First-principles data

compound; space group; theory; result
Mg3Pt2Al; Fd-3m; r2SCAN; "Bader volume averaged over Mg sites 6.9 Å3; Bader volume averaged over Pt sites 37.8 Å3; Bader volume averaged over Al sites 6.8 Å3"
CuRbCsP; P2_1/m; r2SCAN+rVV10; "Bader volume averaged over Cs sites 36.0 Å3; Bader volume averaged over Rb sites 27.5 Å3; Bader volume averaged over Cu sites 20.7 Å3; Bader volume averaged over P sites 36.2 Å3"
EuSrTe2; R-3m; r2SCAN+rVV10; "Bader volume averaged over Sr sites 20.5 Å3; Bader volume averaged over Eu sites 22.2 Å3; Bader volume averaged over Te sites 50.4 Å3"
BaCa4Pd5; P4/mmm; r2SCAN; "Bader volume averaged over Ba sites 25.7 Å3; Bader volume averaged over Ca sites 13.6 Å3; Bader volume averaged over Pd sites 29.7 Å3"